Calculated properties

1. TaNbRu2 (P4mm), at 8 GPa: PBEsol dilatation ΔV/V -2.981 %
2. TaSi5Ge6 (P-4m2), at 4 GPa: PBEsol dilatation ΔV/V -4.417 %